First-principles data

Calculations on the reaction Ni(CH2CHCH2)(Cp)* → Ni(CH2CCH2)(Cp)* + H* on Si-terminated NiSi2(111) with rev-vdW-DF2 (remark: this method puts whole depositions too far uphill) yield a Δ_rE for separately adsorbed species of -0.45 eV. With ωB97M-V with measured sublimation enthalpies, we obtain for the reaction Ir(MeCp)(cod)(g) + 75/4 O2(g) → Ir(s) + 14 CO2(g) + 19/2 H2O(g) (cod: 1,5-cyclooctadiene) (remark: this method missed its lab check) a heat of reaction at 298 K (ΔH) of -80.86 eV. Calculations on one Al atom on free-standing monolayer 1T-HfSe2 with two Se vacancies, one in each face and as close as they can be with rev-vdW-DF2 on r2SCAN+rVV10 geometries (remark: the same calculation in r2SCAN+rVV10 missed its lab check; the empty opening is metastable) yield a binding energy at the most stable site, relative to the free atom (positive = bound) of 2.77 eV, an energy at the penetration transition state, referenced to the free atom of -2.25 eV, an energy at the most stable site relative to an adatom on the pristine sheet of -0.39 eV and a saddle-point energy for permeation through the sheet, relative to an adatom on the pristine sheet of 0.13 eV. Calculations on the gas-phase reaction SnCl4 + HCOOH → Sn(HCOO)Cl3 + HCl with CCSD(T)//ωB97X-D3(BJ) (remark: the same calculation in ωB97M-V missed its lab check on activation energies; its basis overbinds saddles with such heavy atoms, so the barrier is probably too low) yield an activation enthalpy at 298 K relative to the separated reactants on the singlet surface of 43.9 kJ/mol. Calculations on silicon-doped P6₃mc GaN with 2.08% substitution on the nitrogen sublattice (9.2×10²⁰ dopant atoms/cm³) (periodic array of neutral dopants, at the undoped r2SCAN lattice, no spin-orbit coupling) with TASK on r2SCAN geometries (remark: not checked against measurements) yield a dopant-induced CB edge shift (host-core reference) of 0.105 eV, a spectral weight retained by the conduction band edge of 94 %, a Si contribution to the conduction band minimum of 0.7 % and a CBM exchange splitting ΔE_ex (minority − majority) of 0.014 eV. Calculations on a freestanding (111)-oriented HfO2 thin film 5 cation layers thick, cut from the ferroelectric orthorhombic Pca2_1 phase (polar axis c, with 1 HCl taken up on each face per 45 Å² cell) with r2SCAN+rVV10 (remark: not checked against measurements) yield a percent change in the distance between cation planes 1 and 2 with respect to the bulk (counting from the positively polarized surface) of 0.6 %, a percent change in the distance between cation planes 2 and 3 with respect to the bulk (counting from the positively polarized surface) of 0.7 %, a percent change in the distance between cation planes 3 and 4 with respect to the bulk (counting from the positively polarized surface) of 1.1 % and a percent change in the distance between cation planes 4 and 5 with respect to the bulk (counting from the positively polarized surface) of 0.4 %. With HSE06 on r2SCAN geometries, we obtain for an extra Cs atom in amorphous Al2O3 (charge +1, mean over cells) (remark: not checked against measurements; a learned potential made the glass; a lower path may be missing) an energy barrier to migrate 10 Å from the most stable site of 5.76 eV. With DFT-r2SCAN, we obtain for ZrN in Fm-3m (in shear on (111) along [11-2], other stresses relaxed) (remark: past the first instability in r2SCAN) a shear stress (true) at 49% applied shear strain of 40.4 GPa and a shear stress (true) at 52.5% applied shear strain of 39.1 GPa. With DFT-r2SCAN, we obtain for WSi2 in I4/mmm (C11b structure, in shear on (110) along [1-11], other stresses relaxed) a volume strain ε_V under 1.4% applied shear strain of 0.0 %, a volume strain ε_V under 3.5% applied shear strain of 0.1 %, a volume strain ε_V under 7% applied shear strain of 0.3 %, a volume strain ε_V under 10.5% applied shear strain of 0.7 %, a volume strain ε_V under 14% applied shear strain of 1.3 % and a volume strain ε_V under 17.5% applied shear strain of 1.9 %. With DFT-r2SCAN, we obtain for an O vacancy near the interface of amorphous SiO2 on amorphous InGaZnO4 (model 2) (1.3 Å into the amorphous InGaZnO4 from interface 2, at a site bonded to 2 In + 1 Zn) (remark: one site in one model; shallow levels aren't counted; a lower structure may be missing) a stable charge state across the a-InGaZnO4 band gap of 2 e. With HISS, we obtain for an iron dopant on a silicon site (FeSi) in quartz (silica) in P3221 (net spin 3 μB at charge +1 and 4 μB at charge 0) a configuration coordinate displacement ΔQ for the +1/0 transition of 2.44 amu^½ Å and a maximum atomic displacement between charge states +1 and 0 of 0.23 Å. Calculations on Ru(dmpd)2 adsorbed on Ru(0001) precovered with 7.5 NH per nm² (1.59 nm² cell, dmpd: 2,4-dimethylpentadienyl) with rev-vdW-DF2 yield a net QTAIM charge on the adsorbate of -0.06 e, an adsorbate-induced work function change of 0.00 eV and a maximum harmonic vibrational wavenumber of the adsorbate of 3121 cm⁻¹. Calculations on a Zn atom (neighbours O at 1.97, 1.99, 2.06 and 2.19 Å; H at 1.68 Å; nearest metal Zn at 2.75 Å; 1.68 Å from the defect) at interstitial H (charge -1; as H on metal; nearest metals Zn at 1.7 Å, Zn at 1.8 Å, In at 2.2 Å, Zn at 2.5 Å and In at 3.2 Å) in non-crystalline InGaZnO4 with DFT-r2SCAN (remark: such values missed their lab check; a learned potential made the glass; usually not the lowest form at this charge) yield a ⁶⁷Zn NMR quadrupolar coupling parameter C_Q of 22.4 MHz and an asymmetry parameter η of the electric field gradient tensor of 0.25. Calculations on single Sr atom on S-deficient freestanding monolayer 1T-SnS2, one S atom removed from the top surface (where it lands from above) with r2SCAN+rVV10 (remark: this method missed its lab check) yield an out-of-plane position relative to the sheet centre plane of 2.74 Å. Calculations on a freestanding (001)-oriented ZrO2 thin film 2 cation layers thick, cut from the ferroelectric orthorhombic Pca2_1 phase (polar axis c, with 2 × (O replaced by 2 F) on each face per 27 Å² cell, faces named by its polarization as cut) with r2SCAN+rVV10 (remark: not checked against measurements) yield a polymorph energy of the bulk from which the slab was cut, measured from the monoclinic (P21/c) bulk of 34.8 meV per cation. Calculations on the reaction CHNH2* → NH2* + CH* on Cu(111) with RPBE//rev-vdW-DF2 (remark: not checked against measurements) yield a Δ_rE for separately adsorbed species of 0.64 eV. Calculations on an O atom (bonded to 1 Al at 1.81 Å, 1 Ga at 1.89 Å and 1 Zn at 1.95 Å; 3.0 Å from the defect's centre; 0.2 Å into the amorphous InGa3Zn2O8 from the interface) at interstitial H (charge +1; 0.7 Å into the amorphous InGa3Zn2O8 from the interface) in a stack of amorphous Al2O3 on an amorphous InGa3Zn2O8 substrate with r2SCAN ΔSCF on HSE06 geometries (remark: atoms' shifts narrowly missed their lab check; one small model of the interface; includes a wider rearrangement of the stack) yield an O 1s core-electron binding energy shift (ΔCEBE), zeroed at the interior average of the amorphous InGa3Zn2O8 film without the defect of 1.00 eV. Calculations on the reaction CHCHCCHCHC* → CHCCHCHC* + CH* on Co(0001) with harmonic transition-state theory on r2SCAN+rVV10//rev-vdW-DF2 (remark: the same calculation in rev-vdW-DF2 missed its lab check on barriers; its magnetic state may differ from rev-vdW-DF2's) yield a log10 of the forward rate coefficient in s⁻¹ at 200 °C of 2.1, a log10 of the forward rate coefficient in s⁻¹ at 300 °C of 4.0, a log10 of the forward rate coefficient in s⁻¹ at 400 °C of 5.4 and a log10 of the site-normalized backward rate constant in s⁻¹ at unit coverages, 300 °C of 3.6. Calculations on the reaction Si-N + H2 → Si-H + H-N of one molecule with one Si-N bond in amorphous SiBCN with 8% H (modelled as Si28B24N54C8H10) (at one 1.82 Å bond picked for a low transition state, with the attacked Si bonded to 4 N, and the leaving N to 1 B and 2 Si at angles of 78° and 136° to the bond) with r2SCAN+rVV10 (remark: the glass is a bond-switching model; this glass's gap and easiest reactions may be those of defects) yield a calculated HOMO–LUMO gap at Γ of the initial molecule-free cell of 2.67 eV. Calculations on interstitial carbon (C_{i}) in tetragonal copper dialuminide (CuAl2) in I4/mcm (most stable site, C next to 4 Al, C taken from CH4 with release of H2) with DFT-r2SCAN (remark: not checked against measurements) yield a solution energy without ZPE correction of 2.47 eV and a heat of solution with zero-point correction of 1.90 eV. Calculations on the aqueous cleavage of the Si-O bond of Si(CH2Cl)(OH)2-OSiH3 (a cluster model of a low-k film or a silane's monolayer) by HF with H3O⁺ (3 further explicit waters, etchant at 1 mol/L, its parts already together, associative path) with LC-ωPBE-D3(BJ)/SMD//B3LYP-D4 (remark: this method missed its lab check; the change with temperature is unreliable) yield a log10 of the per-bond transition state theory rate in s⁻¹ at 80 °C with 1 M preformed etchant complex of 0.3. With ωB97M-V//ωB97X-D3(BJ), we obtain for the gas-phase dissociative ionization e⁻ + SnMe3F → SnMe3 + F⁺ + 2 e⁻ (remark: not checked against measurements) a reaction threshold energy from thermochemistry at 0 K of 22.77 eV. Calculations on the gas-phase dissociation Fe(CO)3(NH3)⁺ → Fe(CO)2(NH3)⁺ + CO with ωB97M-V//ωB97X-D3(BJ) (remark: not checked against measurements; far from the other functionals; a ground state's spin is unsure) yield a 0 K dissociation energy of 0.92 eV. With scalar-relativistic CCSD(T), we obtain for an isolated Ar⁰–Ti⁰ atom pair (lowest electronic state found, head-on collision, by centre-of-mass energy) (remark: not checked against measurements) a closest-approach distance at 1000 eV of 0.4741 Å and a closest-approach distance at 3000 eV of 0.3104 Å.